Calculated properties

Zn and Si co-doped wurtzite GaN (8.33% and 8.33% of cation sites, respectively), (0001) film with ε_xx = ε_yy = 0% in the film plane, one Ga₄₀Zn₄Si₄N₄₈ SQS supercell, all dipoles reversed together via the layered hexagonal structure | LDA (remark: not checked against measurements) | polarization reversal barrier: 547.8 meV per formula unit | E_reversed − E_initial (dopants fixed in place): 0.6 meV per formula unit | half of the polarisation reversal 2P_s along the c-axis: 138.1 μC cm⁻²
wurtzite AlN with Mg on 16.7% of the cation sites and Si on 16.7% of the cation sites, (0001) film at +1% biaxial strain, one quasi-random Al32Mg8Si8N48 cell, lowest unconstrained path found for polarization reversal in 48 formula units | PBEsol (remark: not checked against measurements) | polarization reversal barrier: 85.8 meV per formula unit
polar orthorhombic Hf₀.₂₅Zr₀.₇₅O₂ (space group 29) with a cation-site Si fraction of 6.25%, fully relaxed, one Zr₂₃Hf₇Si₂O₆₄ SQS, uniform shift-across (SA) switching path through Pbcm, O passing through the cation planes | PBEsol (remark: not checked against measurements; a more distorted form of the stress-free polar phase is lower) | polarization reversal barrier: 170.2 meV per formula unit | E_reversed − E_initial (dopants fixed in place): -0.6 meV per formula unit | half of the polarisation reversal 2P_s along the c-axis: 80.8 μC cm⁻²
wurtzite AlN with carbon and oxygen impurities occupying 4.17% and 4.17% of the anion sublattice, respectively, stress-free Al₄₈C₂N₄₄O₂ supercell, lowest-barrier unconstrained polarization reversal pathway found in 48 f.u. | r2SCAN (remark: not checked against measurements) | polarization reversal barrier: 81.2 meV per formula unit
polar orthorhombic (Pca21) HfO2 with Sc on 12.5% of the cation sites and compensating vacancies on 3.12% of the O sites, (001) film at +2% biaxial strain, one quasi-random Hf28Sc4O62 cell, uniform polarization reversal with the polar and spacer layers swapping roles | r2SCAN+rVV10 (remark: not checked against measurements; the path passes a structure below both polar states) | polarization reversal barrier: 33.8 meV per formula unit
polar orthorhombic (Pca21) HfO2 with Mg on 3.12% of the cation sites and Nb on 6.25% of the cation sites, stress-free, one quasi-random Hf29Nb2MgO64 cell, uniform polarization reversal through the tetragonal structure | HSE06 on r2SCAN+rVV10 geometries (remark: not checked against measurements) | polarization reversal barrier: 61.8 meV per formula unit
vacancy-compensated Ga-doped Pca2₁ Hf₀.₇₅Zr₀.₂₅O₂, Ga on 6.25% of cation sites and vacancies on 1.56% of O sites, stress-free cell, one SQS of composition Hf₂₃Zr₇Ga₂O₆₃, uniform +P to -P reversal, polar ↔ spacer layers | r2SCAN (remark: not checked against measurements; another path to the same state is lower) | polarization reversal barrier: 58.2 meV per formula unit
wurtzite ZnO with 25% Ca on the cation sublattice, (0001) film with ε_xx = ε_yy = 0% in the film plane, one Zn₃₆Ca₁₂O₄₈ SQS supercell, all dipoles reversed together via the layered hexagonal structure | r2SCAN+rVV10 (remark: not checked against measurements) | polarization reversal barrier: 154.7 meV per formula unit | E_reversed − E_initial (dopants fixed in place): 5.2 meV per formula unit | half of the polarisation reversal 2P_s along the c-axis: 69.9 μC cm⁻²
Zn and Ti co-doped wurtzite AlN (16.7% and 16.7% of cation sites, respectively), film orientation (0001), +1% biaxial strain, single quasi-random Al₃₂Zn₈Ti₈N₄₈ supercell, lowest unconstrained path located for switching 48 formula units | r2SCAN+rVV10 (remark: not checked against measurements) | polarization reversal barrier: 77.1 meV per formula unit
polar Pca2₁ ZrO₂ with anion-site N at 3.12% and charge-compensating O vacancies at 1.56% of the O sites, (111) orientation, -2% equibiaxial strain, Zr₃₂O₆₁N₂ simulation cell, homogeneous switching through the tetragonal (T) phase | r2SCAN (remark: not checked against measurements) | polarization reversal barrier: 28.5 meV per formula unit | E_reversed − E_initial (dopants fixed in place): 16.9 meV per formula unit | half of the polarisation reversal 2P_s along the c-axis: 50.0 μC cm⁻²
vacancy-compensated La-doped Pca2₁ HfO₂, La on 6.25% of cation sites and vacancies on 1.56% of O sites, film orientation (111), -3% biaxial strain, single quasi-random Hf₃₀La₂O₆₃ supercell, lowest unconstrained path located for switching 32 formula units | PBEsol (remark: not checked against measurements) | polarization reversal barrier: 22.2 meV per formula unit
hafnium-doped wurtzite Al₀.₇₅Sc₀.₂₅N (6.25% of the cation sites) with 2.08% compensating cation vacancies, (0001) film with ε_xx = ε_yy = -2% in the film plane, one Al₃₂Sc₁₂Hf₃N₄₈ SQS supercell, all dipoles reversed together via the layered hexagonal structure | PBEsol (remark: not checked against measurements) | polarization reversal barrier: 274.4 meV per formula unit | E_reversed − E_initial (dopants fixed in place): 8.1 meV per formula unit | half of the polarisation reversal 2P_s along the c-axis: 113.7 μC cm⁻²